Calculated properties

compound  symmetry  system  functional  result  experiment
HfZrN2  P4/nmm  sheared by +2.4% between the [100] and [001] axes  GGA-PBEsol  mean nearest-neighbour (NN) spacing 2.234 Å; shortest Zr–neighbor distance in the first coordination shell 2.262 Å; d_max from Zr to its first coordination shell 2.301 Å  -
Co3Pd  R-3m  -3% biaxial strain in (0001), no Poisson relaxation  GGA-PBEsol  mean nearest-neighbour (NN) spacing 2.422 Å; shortest Pd–neighbor distance in the first coordination shell 2.480 Å; d_max from Pd to its first coordination shell 2.604 Å  -
Mn2STe  R-3m  +2.4% strain along the [0001] axis, no transverse cell relaxation  GGA-PBEsol  mean nearest-neighbour (NN) spacing 2.554 Å; shortest Te–neighbor distance in the first coordination shell 2.862 Å; d_max from Te to its first coordination shell 2.862 Å  -
ZrNbO4  P4/mmm  sheared by +2.25% between the [110] and [001] axes  GGA-PBEsol  mean nearest-neighbour (NN) spacing 2.147 Å; shortest O–neighbor distance in the first coordination shell 2.142 Å; d_max from O to its first coordination shell 2.544 Å  -
MgCd2ZnSe4  Cm  keeping the MgCd2ZnS4 lattice  GGA-PBEsol  mean nearest-neighbour (NN) spacing 2.425 Å; mean bond length between the Se site and its 4 nearest neighbours 2.479 Å  -
ZnSnCl6  -  2D sheet, keeping the ZnGeCl6 lattice  GGA-PBEsol  mean nearest-neighbour (NN) spacing 2.433 Å; thickness between the outermost atoms 2.845 Å; mean bond length between the Sn site and its 6 nearest neighbours 2.442 Å  -
diamond-cubic Ge  Fd-3m  -  GGA-PBEsol  mean nearest-neighbour (NN) spacing 2.462 Å; a 5.687 Å; mean bond length between the Ge site and its 4 nearest neighbours 2.462 Å  a = 5.65 Å (experimental reference value)
Ca3CSe  Pm-3m  keeping the Ca3CTe lattice  GGA-PBEsol  mean nearest-neighbour (NN) spacing 2.685 Å; mean bond length between the Se site and its 12 nearest neighbours 3.507 Å  -
In2GaN3  I4/mmm  on the lattice of Sc2GaN3  GGA-PBEsol  mean nearest-neighbour (NN) spacing 2.124 Å; mean bond length between the In site and its 6 nearest neighbours 2.222 Å  -
HfZr2N3  P-3m1  +2.25% uniaxial strain along [0001], other dimensions held  GGA-PBE  mean nearest-neighbour (NN) spacing 2.287 Å; shortest Zr–neighbor distance in the first coordination shell 2.303 Å; d_max from Zr to its first coordination shell 2.345 Å  -
WNbTe4  -  2D sheet  r²SCAN  mean nearest-neighbour (NN) spacing 2.777 Å; thickness between the outermost atoms 4.253 Å; a 3.377 Å; b 6.552 Å; mean bond length between the Nb site and its 8 nearest neighbours 2.863 Å  -
Mg2Cd3Zn3O8  P3m1  +2.4% strain along the [0001] axis, no transverse cell relaxation  GGA-PBEsol  mean nearest-neighbour (NN) spacing 2.022 Å; shortest Zn–neighbor distance in the first coordination shell 1.964 Å; d_max from Zn to its first coordination shell 2.035 Å  -
NaSr2SiBr  P4mm  keeping the NaSr2SiI lattice  r²SCAN  mean nearest-neighbour (NN) spacing 2.993 Å; mean bond length between the Br site and its 4 nearest neighbours 3.199 Å  -
InSb-IV  Cmcm  +1.6% uniaxial strain along [001], other dimensions held  GGA-PBEsol  mean nearest-neighbour (NN) spacing 2.991 Å; shortest Sb–neighbor distance in the first coordination shell 2.944 Å; d_max from Sb to its first coordination shell 3.733 Å  -
NiAgCu4Al2  R3m  +1.6% uniaxial strain along [11-20], other dimensions held  GGA-PBEsol  mean nearest-neighbour (NN) spacing 2.482 Å; shortest Ni–neighbor distance in the first coordination shell 2.462 Å; d_max from Ni to its first coordination shell 2.953 Å  -
BaLi2  P6/mmm  keeping the BaAu2 lattice  GGA-PBE  mean nearest-neighbour (NN) spacing 3.049 Å; mean bond length between the Li site and its 3 nearest neighbours 2.812 Å  -
PdPtGeSi  Pm  on the lattice of CoPtGeSi  GGA-PBE  mean nearest-neighbour (NN) spacing 2.412 Å; mean bond length between the Pd site and its 10 nearest neighbours 2.629 Å  -
BiSbS3  -  2D sheet, biaxially strained in plane by +6%  GGA-PBE  mean nearest-neighbour (NN) spacing 2.813 Å; thickness between the outermost atoms 6.141 Å; shortest Sb–neighbor distance in the first coordination shell 2.749 Å; d_max from Sb to its first coordination shell 2.989 Å  -
BaYbPCl  R3m  on the lattice of BaYbPBr  GGA-PBE  mean nearest-neighbour (NN) spacing 3.050 Å; mean bond length between the Cl site and its 6 nearest neighbours 3.358 Å  -
Sn2GeSiN4  P2_1  keeping the Zn2GeSiN4 lattice  GGA-PBEsol  mean nearest-neighbour (NN) spacing 1.842 Å; mean bond length between the Sn site and its 4 nearest neighbours 2.314 Å  -
SrBaRu2O6  P4/mmm  -1.5% biaxial strain in (001), no Poisson relaxation  GGA-PBEsol  mean nearest-neighbour (NN) spacing 2.108 Å; shortest Sr–neighbor distance in the first coordination shell 2.722 Å; d_max from Sr to its first coordination shell 2.749 Å  -
ZrTa2TiSi4  Pmm2  +1.5% strain along the [010] axis, no transverse cell relaxation  GGA-PBE  mean nearest-neighbour (NN) spacing 2.658 Å; shortest Zr–neighbor distance in the first coordination shell 2.703 Å; d_max from Zr to its first coordination shell 3.137 Å  -
K6Si2O7  P2_1/c  +4.5% biaxial strain in (100), no Poisson relaxation  r²SCAN  mean nearest-neighbour (NN) spacing 2.082 Å; shortest O–neighbor distance in the first coordination shell 1.639 Å; d_max from O to its first coordination shell 1.702 Å  -
Bi4O3Te3  -  2D sheet  GGA-PBE  mean nearest-neighbour (NN) spacing 2.574 Å; thickness between the outermost atoms 7.087 Å; a 3.982 Å; b 7.113 Å; average first-shell bond length around the O site 2.557 Å  -